DFT results

* B2 IrAl (Pm-3m), face: (1 0 0), rich: Al: r2SCAN (100) surface energy γ for the lowest-energy termination at the aluminum-rich limit 2.10 J/m^2, work function of the energetically preferred (100) termination in the aluminum-rich limit 4.02 eV